compound & symmetry & theory & formation energy [eV per atom] \\
\hline
LaAl2Ge2 & P-3m1 & GGA-PBE & -0.47 \\